Simulation summary

trigonal tellurium, Ta(i) center by r2SCAN+rVV10 -> QTAIM charge of the Ta atom with the defect in the +3 charge state 1.37 e, QTAIM charge of the Ta atom with the defect in the +2 charge state 1.30 e, QTAIM charge of the Ta atom with the defect in the +1 charge state 1.29 e, QTAIM charge of the Ta atom with the defect in the 0 charge state 1.30 e, QTAIM charge of the Ta atom with the defect in the -1 charge state 1.27 e
layer of Br adatoms on the (110) surface of Mo, supercell area of 1.12 nm² by optB88-vdW//rev-vdW-DF2 -> mean energy of formation per adsorbate from Br2(g) at 8.0 per nm² -2.49 eV, mean energy of formation per adsorbate from Br2(g) at 8.9 per nm² -2.33 eV, mean energy of formation per adsorbate from Br2(g) at 10.7 per nm² -2.01 eV
amorphous Ga-Zn oxide (Ga:Zn = 2:1), Ga atom (bonded to 4 O; 2.90 Å from the defect) at an O vacancy (charge +2; the missing O was bonded to 1 Ga and 2 Zn; nearest metals Ga at 1.9 Å, Zn at 2.9 Å, Ga at 2.9 Å, Zn at 3.0 Å and Zn at 3.1 Å) by r2SCAN meta-GGA (remark: not checked against measurements; a learned potential made the glass; without the cell's charged background, about 0.2 eV higher per unit of positive charge; with the core hole its sign may differ) -> Ga 1s binding energy shift without final-state effects, relative to the Ga average in the defect-free film 0.28 eV, defect-induced initial-state shift in the Ga 1s binding energy of the same atom -0.03 eV
AlCl3 on the bare rhenium (0001) surface, intact molecule, surface coverage 0.95 nm^-2 by r2SCAN+rVV10 in VASP (remark: this method missed its lab check; counts from the monomer, though the vapour can be largely dimers) -> adsorption energy E_ads (negative = exothermic) -2.63 eV
Si(111), with one H on each top Si atom, after replacing 5.2 H per nm² by Cl, removal of one surface atom as SiCl(g), 1.15 nm² cell by rev-vdW-DF2//r2SCAN+rVV10 (remark: not checked against measurements; an upper bound) -> removal energy of the most easily removed site found, with surface species providing any ligands 5.73 eV
La7Pt3 (space group #186), r²SCAN geometry by DFT (PBEsol) -> Sharvin conductance per unit area through the (0001) plane 0.264 ×10¹⁵ S/m², Sharvin conductance per unit area through the (10-10) plane 0.197 ×10¹⁵ S/m², Sharvin conductance per unit area through the (11-20) plane 0.199 ×10¹⁵ S/m², Sharvin conductance per unit area through the (10-11) plane 0.244 ×10¹⁵ S/m²
rs-Al0.67Sc0.33N with 12.5 cation% Y, σ = 0, single SQS configuration, Al26Sc16Y6N48 by r2SCAN+rVV10 -> effective coordination number of aluminum 5.5, d_mean(Al), bond length 2.080 Å, effective coordination number of scandium 5.7, d_mean(Sc), bond length 2.187 Å, effective coordination number of yttrium 5.8, d_mean(Y), bond length 2.286 Å
single In atom on suspended single-layer 1H-WSe2 with one V_Se in the top face by rev-vdW-DF2 on r2SCAN+rVV10 geometries (remark: the same calculation in r2SCAN+rVV10 missed its lab check) -> maximum binding energy over all sites, relative to the free atom (positive = bound) 2.13 eV, energy of the transition state for crossing the sheet, with the free atom as zero 3.96 eV, lowest-energy-site energy with respect to an adatom on the pristine monolayer -1.41 eV, energy relative to an adatom on the pristine sheet at the transition state for passing through 4.67 eV